Computed values

PdNiSi (P31m), Cu substituting for Si (next to 3 Ni and 6 Pd), 1 in 9 by r2SCAN meta-GGA -> near-Fermi-level density of states (DOS, window half-width ≈ 0.4 eV) 0.365 states/eV per atom
Li3Mg5 (Im-3m) by PW91 -> near-Fermi-level density of states (DOS, window half-width ≈ 0.4 eV) 0.353 states/eV per atom
zincblende indium bismuthide by DFT (PBEsol) -> near-Fermi-level density of states (DOS, window half-width ≈ 0.4 eV) 0.110 states/eV per atom
Nb2PdS6, two-dimensional structure by DFT (PBEsol) -> near-Fermi-level density of states (DOS, window half-width ≈ 0.4 eV) 0.172 states/eV per atom
orthorhombic MgAl3 (Cmmm), Sn_{Mg}, substituted fraction x = 1/8 by DFT (PBE) (remark: doubtful) -> near-Fermi-level density of states (DOS, window half-width ≈ 0.4 eV) 0.363 states/eV per atom
orthorhombic TiAlAs (Fdd2), Ta_{Ti}, at a (001) biaxial strain of +2.4% (ordered structure's axes), site fraction 1/8 by DFT (PBE) -> near-Fermi-level density of states (DOS, window half-width ≈ 0.4 eV) 0.348 states/eV per atom
NiAs-type chromium antimonide, (11-20) facet, film thickness 6.0 Å by DFT (PBEsol) -> near-Fermi-level density of states (DOS, window half-width ≈ 0.4 eV) 0.690 states/eV per atom, spin polarisation of the electronic states near the Fermi level 24.91 %, maximum local spin moment 3.421 μ_B
orthorhombic iridium oxide (IrO2) (Cmmm), neutral Va_{O} (site 1 of 2), 24-atom supercell at +1% (110) epitaxial strain by DFT (PBEsol) -> near-Fermi-level density of states (DOS, window half-width ≈ 0.4 eV) 0.498 states/eV per atom
tetragonal HfTi2N3 (I4/mmm) by optB88-vdW -> near-Fermi-level density of states (DOS, window half-width ≈ 0.4 eV) 0.391 states/eV per atom
trigonal GeSi5C5Sn (P3m1), neutral Va_{Si} (site 2 of 5), 36-atom host supercell by DFT (PBEsol) -> near-Fermi-level density of states (DOS, window half-width ≈ 0.4 eV) 0.191 states/eV per atom
orthorhombic TiWO5 (Pmn21), F_{O} (next to 1 Ti and 1 W), doped with 5% fluorine by r²SCAN+SOC -> near-Fermi-level density of states (DOS, window half-width ≈ 0.4 eV) 0.091 states/eV per atom
cubic BeAlCo2 (Fm-3m) by PBE+rVV10L (remark: doubtful) -> near-Fermi-level density of states (DOS, window half-width ≈ 0.4 eV) 0.545 states/eV per atom
pyrite-type silicon diphosphide (Pa-3), C_{P}, substituted fraction x = 1/16 by DFT (PBE) -> near-Fermi-level density of states (DOS, window half-width ≈ 0.4 eV) 0.172 states/eV per atom
Li9Si4 (P63/mmc) by DFT (PBE) -> near-Fermi-level density of states (DOS, window half-width ≈ 0.4 eV) 0.202 states/eV per atom
trigonal Mn9AgIr2N3 (P-3m1) by DFT (PBEsol) -> near-Fermi-level density of states (DOS, window half-width ≈ 0.4 eV) 1.024 states/eV per atom, spin polarisation of the electronic states near the Fermi level 24.57 %, maximum local spin moment 2.810 μ_B
SrGa2 (P6/mmm) by revPBE+D3(BJ) -> near-Fermi-level density of states (DOS, window half-width ≈ 0.4 eV) 0.429 states/eV per atom